First-principles data

r2SCAN+rVV10 gives NaLi2Ti8Ga9 (P4/nmm) a total magnetic moment per atom of 0.00 μB/atom.
r²SCAN gives the (103) surface of Fe2Pt (I4/mmm) a specific surface energy of 1.87 J m-2.
GW (G0W0 from r2SCAN) predicts that ZnAl2P2S (Pmn21) (start: r²SCAN) has a theoretical E_gap of 3.00 eV.
Experiment gives CdS (P63mc) a formation enthalpy of -144 kJ/mol (298 K). HSE06+D3 gives wurtzite CdS (P63mc) an enthalpy of formation of -0.74 eV/atom.